Simulation summary

Calculations on an F atom (in F2N; bonded to N; one of 2 alike) of reacted NF3 (split into CH3F2N (with CH3 from the slab, with no bond to the surface) and F (on Si)) on α-cristobalite SiO2 (101) with a trimethylsiloxy grafting density of 2.4 nm⁻² and a surface OH density of 2.4 nm⁻² (at a coverage of 0.61/nm²) with HSE06 ΔSCF on r²SCAN+rVV10 geometries (remark: its lab check passed, but had no case like this; one of several forms of this termination; other products may be lower) yield a F 1s core-electron binding energy (CEBE) from the adsorbate-free substrate's vacuum level on a scale anchored to one measured line of 691.59 eV. Calculations on the reaction HfCp2Cl2 → Hf(C5H5)2Cl* + Cl* (HfCp2Cl2 = dichlorobis(cyclopentadienyl)hafnium) on amorphous TiO2 surface bearing 4.1 OH groups per nm² (1.46 nm² supercell) with rev-vdW-DF2//r²SCAN+rVV10 (remark: r2SCAN+rVV10 missed its lab check on barriers; one patch of a glass that a learned potential made) yield a transition-state energy relative to the adsorbed state of 0.13 eV and an apparent activation energy relative to the separated reactants of -1.05 eV. With DD-PBE0 on HSE06 geometries, we obtain for C on O's site next to a vacancy of O in α-Al2O3 (R-3c) (charge -1, spin 1/2, about C1 symmetry, nucleus: Al with 5 O at 1.89 to 2.08 Å and 1 C at 1.91 Å, 5.68 Å from the atom with the most spin) a ²⁷Al C_Q of -12.5 MHz and a N↑ − N↓ in the atom's Voronoi cell of 0.036 electrons. With B2GP-PLYP-D3(BJ)//ωB97X-D3(BJ), we obtain for the gas-phase dissociative electron attachment e⁻ + EtSH → CH2CH2SH⁻ (as loosely held pieces) + H (parent molecule: ethanethiol) (remark: not checked against measurements) a thermodynamic energy threshold E_thr at 0 K of 2.18 eV. With LAK + Landauer transport, we obtain for the hcp Ru(0001) / Al3-terminated C15 Al2Ca(111) junction (stack given from the bottom up, 4/1 in-plane cell matching, maximum strain 2.2%, parallel close-packed rows) (remark: the same calculation in r2SCAN missed its lab check on sharp joins of pure metals; an idealized interface) a Sharvin-corrected specific resistance of 1.98 fΩ m², a mean electron reflection probability for incidence from the lower Ru of 80.7 %, an averaged electron reflection probability from the overlying Al2Ca side of 47.1 % and an areal Landauer conductance of 0.3224 ×10¹⁵ S/m². With r2SCAN, we obtain for interstitial hafnium (Hf_i) diffusion in wurtzite ZnO (P63mc) (path: the lowest for long-range travel within one plane, charge +4) (remark: not checked against measurements) a migration barrier at a hydrostatic volumetric strain of -1.5% of 1.938 eV, a migration barrier at a hydrostatic volumetric strain of +1.5% of 1.956 eV, a migration energy at +2% biaxial strain in the (001) plane of 2.113 eV, a lowest migration barrier over all orientations with uniaxial stress along [100] giving -1% strain of 1.927 eV and a lowest migration barrier over all orientations with uniaxial stress along [100] giving +1% strain of 1.966 eV. Calculations on Sc_Ru at the prismatic ⟨a⟩ edge dislocation in Ru (P63/mmc) (b = 1/3⟨11-20⟩, ξ ∥ [0001], gliding on (1-100), periodic images of the defect 8.5 Å apart along the line) with PBEsol (remark: the same calculation in r2SCAN missed its lab check in other metals) yield an E_b to the dislocation, positive if attractive of 2.34 eV. Calculations on a CuInP2S6-type monolayer of CuInP2S6 in its polar form (the polar form is taken with its dipole pointing up, doped by two symmetric gates, carriers at 300 K, atoms held fixed, steps are vacuum above minus below, each extrapolated to the plane midway between the outermost atoms) with PBEsol with spin-orbit coupling (remark: not checked against measurements) yield an electrostatic potential step at p = 10×10¹³ cm⁻² of 468.0 mV, an electrostatic potential step at p = 3×10¹³ cm⁻² of 452.3 mV, an electrostatic potential step at p = 1×10¹³ cm⁻² of 433.8 mV, an electrostatic potential step without doping of 415.7 mV, a potential step at an electron density of 1×10¹³ cm⁻² of 407.3 mV and a potential step at an electron density of 3×10¹³ cm⁻² of 391.0 mV. Calculations on SiBr2Cl2 on Si-terminated tetragonal MoSi2(112) with r²SCAN+rVV10//rev-vdW-DF2 (remark: the same calculation in rev-vdW-DF2 missed its lab check) yield an adsorbate binding energy (negative = attractive) of -0.51 eV and a ΔE_f [HCl(g)/SiH4(g)/HBr(g)/H2(g) reference] of -3.73 eV. Calculations on an O atom (bonded to 1 In, 1 Ga and 1 Zn at 1.85 to 2.09 Å) in amorphous InGaZnO4 of low density (4.75 g/cm³) (defect-free, quenched sample 6) with HSE06 on r²SCAN geometries (remark: such values missed their lab check; a learned potential made the glass; the sign means little, as η is near 1) yield an electric quadrupole coupling constant C_Q of the O-17 nucleus of -4.26 MHz. Calculations on Cu on Ga's site in CuAu-ordered GaAlAs2 (P-4m2) (an ordered alloy) with HSE06 (remark: may be too deep; less sure for a partly filled d or f shell; this method missed its lab check) yield a (0/-) charge transition level above the VBM of 0.34 eV, a (0/-) charge transition level below the CBM of 1.51 eV, a (-/2-) charge transition level above the VBM of 0.78 eV and a (-/2-) charge transition level below the CBM of 1.07 eV. Calculations on surface decomposition of CH3Cl* to CH3* + Cl* on the Al termination of Al3Ti(110) with r²SCAN+rVV10//rev-vdW-DF2 (remark: the same calculation in rev-vdW-DF2 missed its lab check) yield an energy barrier for the surface reaction from the adsorbed initial state of 0.83 eV and an E_TS relative to the gas-phase reactant of 0.50 eV. Calculations on a ferroelectric Pca2_1 Hf0.5Zr0.5O2(111) film sandwiched between Ru(0001) electrodes under short-circuit conditions (6 cation planes thick, ordered alloy, hcp Ru strained to fit the film, abrupt single-domain model, polarization counted from cubic fluorite, with 1 O removed for each outermost cation at its top interface, polarized toward the top interface) with TASK on r²SCAN+rVV10 geometries (remark: not checked against measurements) yield an internal electric field along the film normal (positive along the polarization) of -2.8 MV/cm. Calculations on the etch step (*Si)2(*SiCl)SiCl → the surface without it + SiCl2(g) (SiCl2 leaving, with its neighbour's Cl; biaxially strained by -2%) on dimerized Si(100)-(2×1) with one terminal Si-Cl bond per dimer atom (1.14 nm² surface cell) with RPBE//r²SCAN+rVV10 (remark: r2SCAN+rVV10 missed its lab check on barriers; for the first to leave a perfect terrace) yield a ΔE‡ of 3.72 eV and an overall activation energy (maximum energy rise from any state to any later state, desorption included) of 3.72 eV. Calculations on adsorbed SiF3 on Mo(111) with optB88-vdW//rev-vdW-DF2 (remark: the same calculation in rev-vdW-DF2 missed its lab check) yield a reaction energy to form it from the gases HF, SiH4 and H2 of -5.65 eV. With PBEsol, we obtain for the A-type step on the (111) surface of NiSi2 (nickel silicide) (fluorite structure, unreconstructed, terrace ending in a whole Si-Ni-Si layer, one layer high, from the vicinal (335) surface with terraces 12.1 Å wide, second lowest-energy edge termination in PBEsol at midway chemical potentials, whose least coordinated atom is Si with 5 neighbours, with 1 more Si atom per period than the crystal and its terraces would have, mean over the Ni atoms with 7 neighbours within 2.80 Å) an atomic shift from the bulk-truncated position perpendicular to the vicinal plane (positive toward the vacuum) of -0.04 Å, an average relative bond-length change Δd/d_bulk of -0.7 % and a mean energy of the filled d states (E_F set to zero) of -3.27 eV.